beta-Si$_{3}$N$_{4}$, Ta$_{\mathrm{Si}}$ center, defect charge of +1 by PBEsol (partly with r2SCAN force constants) + T-matrix (remark: not checked against measurements; the defect's scattering is probably a little low; a charged defect's resonance can depend on the cell's size; this method makes the pure crystal's conductivity far too high) → lowest phonon scattering resonance frequency (sharp or broad) from phase-shift analysis 3.1 THz
zinc-blende GeSi, B$_{\mathrm{Si}}$ center, ordered cell, defect charge -1 by HSE06 (partly with r2SCAN force constants) + T-matrix (remark: not checked against measurements; the real, disordered material conducts heat much less well) → lowest phonon scattering resonance frequency (sharp or broad) from phase-shift analysis 4.8 THz
B1 MgO, Gd$_{\mathrm{Mg}}$ center, defect charge of +1 by HSE06 (partly with r2SCAN force constants) + T-matrix (remark: not checked against measurements; the defect's scattering is probably a little low; a charged defect's resonance can depend on the cell's size) → lowest phonon scattering resonance frequency (sharp or broad) from phase-shift analysis 4.0 THz
C in Fd-3m, Se on C's site, charge +2 by PBEsol (partly with r2SCAN force constants) + T-matrix (remark: not checked against measurements; from a small supercell, whose images affect the defect strongly) → lowest phonon scattering resonance frequency (sharp or broad) from phase-shift analysis 8.7 THz
4H-SiC in P6$_{3}$mc, no. 186, B$_{\mathrm{i}}$ center, 4H, q = +1 by r2SCAN + T-matrix (remark: not checked against measurements; the defect's scattering is probably a little low; a charged defect's resonance can depend on the cell's size) → lowest phonon scattering resonance frequency (sharp or broad) from phase-shift analysis 7.1 THz
zinc-blende GaAs, Ba$_{\mathrm{Ga}}$ center, q = -1, Ba displaced from the lattice site after relaxation by r2SCAN + T-matrix (remark: not checked against measurements; the defect's scattering is probably a little low; a charged defect's resonance can depend on the cell's size; rough, as an atom is too loosely held to be harmonic) → lowest phonon scattering resonance frequency (sharp or broad) from phase-shift analysis 0.65 THz
ZnInGaO4 in R3m, V on In's site, ordered model, charge +2 by r2SCAN + T-matrix (remark: not checked against measurements; the defect's scattering is probably a little low; a charged defect's resonance can depend on the cell's size; the change in the bonds probably reaches beyond the atoms calculated; the real, disordered material conducts heat much less well) → lowest phonon scattering resonance frequency (sharp or broad) from phase-shift analysis 2.4 THz
B3 AlAs, Ta$_{\mathrm{Al}}$ center, defect charge of +2 by PBEsol (partly with r2SCAN force constants) + T-matrix (remark: not checked against measurements; the defect's scattering is probably a little low; a charged defect's resonance can depend on the cell's size; from a small supercell, whose images affect the defect strongly) → lowest phonon scattering resonance frequency (sharp or broad) from phase-shift analysis 1.8 THz
bixbyite In2O3 in Ia-3, V on In's site, C2-symmetric In site, charge +2 by HSE06 (partly with r2SCAN force constants) + T-matrix (remark: not checked against measurements; the defect's scattering is probably a little low; a charged defect's resonance can depend on the cell's size) → lowest phonon scattering resonance frequency (sharp or broad) from phase-shift analysis 3.1 THz
wurtzite BeO, Zn$_{\mathrm{Be}}$ center, defect charge of -2 by HSE06 (partly with r2SCAN force constants) + T-matrix (remark: not checked against measurements; the defect's scattering is probably a little low; a charged defect's resonance can depend on the cell's size) → lowest phonon scattering resonance frequency (sharp or broad) from phase-shift analysis 4.0 THz
wurtzite GaN in P6$_{3}$mc, no. 186, Mo$_{\mathrm{Ga}}$ center, q = +1, 2 unpaired spins by PBEsol (partly with r2SCAN force constants) + T-matrix (remark: not checked against measurements; the defect's scattering is probably a little low; a charged defect's resonance can depend on the cell's size; leaves out scattering by the defect's spin or reorientation; from a small supercell, whose images affect the defect strongly) → lowest phonon scattering resonance frequency (sharp or broad) from phase-shift analysis 3.0 THz
diamond cubic Si in Fd-3m, interstitial Ag, charge +1 by r2SCAN + T-matrix (remark: not checked against measurements) → lowest phonon scattering resonance frequency (sharp or broad) from phase-shift analysis 2.0 THz